## GeAs₂Te₄ in R3̄m, no. 166, 2D sheet, 1L nanosheet
HSE06 results
theoretical energy band gap: 0.77 eV

## Ca₂WO₅ (001) in C2, no. 5, 16.1-Å-thick slab
BLYP results
theoretical energy band gap: 3.51 eV

## Na₂CN₂ (100) in C2/m, no. 12, 7.1-Å-thick slab
LDA results
theoretical energy band gap: 2.06 eV

## BaPtGa (001) in P2₁3, no. 198, 13.6-Å-thick slab
HISS results
theoretical energy band gap: 0.00 eV

## Ir₅CuAl₄ (110) in P4/mmm, no. 123, 8.4-Å-thick slab
PBEsol results
theoretical energy band gap: 0.00 eV

## Ca₄Bi₃SbO₁₄ in C2/m, no. 12
HSE06 results
theoretical energy band gap: 2.02 eV

## CsRbH2Cl4 in I422
HISS+SOC results
theoretical energy band gap: 7.14 eV

## SnAu in Pm-3m, (110) surface, 12.3 Å film
r2SCAN results
theoretical energy band gap: 0.00 eV
observed: bulk SnAu (B8_1, P63/mmc): band gap = 0 eV (a metal, no gap)

## Ge₂Bi₃SbTe₈ in Pm, no. 6
mTASK results
theoretical energy band gap: 0.92 eV

## BaMgY2O5 in Immm, (100) surface, 5.6 Å film
HSE12 results
theoretical energy band gap: 3.46 eV

## Cd₄Te₃Se in Cm, no. 8
PBEsol results
theoretical energy band gap: 0.42 eV

## Ba₂Se₃ (010) in P1̄, no. 2, 19.6-Å-thick slab
optB88-vdW results
theoretical energy band gap: 1.38 eV

## Ti₄Cu₃ in P6/mmm, no. 191
r2SCAN+SOC results
theoretical energy band gap: 0.00 eV

## Ba₂PtSi (010) in Amm2, no. 38, 5.0-Å-thick slab
HSE06 results
theoretical energy band gap: 0.00 eV

## Nb₂Pd (100) in Fmmm, no. 69, 9.0-Å-thick slab
mBEEF results
theoretical energy band gap: 0.00 eV

## Ba₂NiF₆ in P3̄m1, no. 164
r2SCAN+rVV10 results
theoretical energy band gap: 3.53 eV

## Zn₂SiF₈ in C2/m, no. 12
HLE17 results
theoretical energy band gap: 6.65 eV

## TaNb₆Co₆ (101̄1) in R3̄m, no. 166, 8.4-Å-thick slab
PBEsol results
theoretical energy band gap: 0.00 eV

## InGaS₂ (010) in C2/c, no. 15, 11.9-Å-thick slab
HISS results
theoretical energy band gap: 0.81 eV

## Sr₂Ir, film with its surfaces parallel to the (110) planes, roughly 8 angstroms thick
HSE06 results
theoretical energy band gap: 0.00 eV

## Sr2NiO3Cl in P4/nmm
HSE06 results
theoretical energy band gap: 0.00 eV

## EuCuGa₂ in Cmcm, no. 63
r2SCAN results
theoretical energy band gap: 0.00 eV

## SrNi₂Ge (112̄0) in R3̄m, no. 166, 8.2-Å-thick slab
HISS results
theoretical energy band gap: 0.00 eV

## Ni₃Cu₅In₄ (101̄0) in P3̄m1, no. 164, 7.4-Å-thick slab
r2SCAN results
theoretical energy band gap: 0.00 eV

## Ti3Ru2Pt in P4/mmm, (110) surface, 8.8 Å film
HSE06 results
theoretical energy band gap: 0.00 eV

## W₃Mo₂S₅Se₅ in Cm, no. 8
HISS results
theoretical energy band gap: 1.56 eV

## LaCd₃ in P6₃/mmc, no. 194
HSE06 results
theoretical energy band gap: 0.00 eV

## NaAlSe₂ (010) in C2/c, no. 15, 8.8-Å-thick slab
HSE06 results
theoretical energy band gap: 3.80 eV

## HfZrVSe₆ in R3, no. 146
PBEsol results
theoretical energy band gap: 0.00 eV

## Mg₂NiBr₆ in C2/m, no. 12, 2D sheet, 2-layer slab
HSE03 results
theoretical energy band gap: 3.37 eV

## CaAu₂Al in Cmcm, no. 63
LDA results
theoretical energy band gap: 0.00 eV

## Ti3Ge in Cmcm, (100) surface, 9.0 Å film
HSE06 results
theoretical energy band gap: 0.00 eV